{"formula": "single Rh atom on freestanding monolayer 1H-MoS2 with one Mo and three adjacent S atoms removed from the upper face", "xc": "RPBE on r2SCAN+rVV10 geometries", "remark": "the same calculation in r2SCAN+rVV10 missed its lab check; the top is a crossing of two electronic states", "E_TS − E_free atom for penetration through the sheet [eV]": -5.84, "energy difference between the penetration transition state and an adatom on the pristine sheet, positive if the transition state is higher [eV]": -3.49}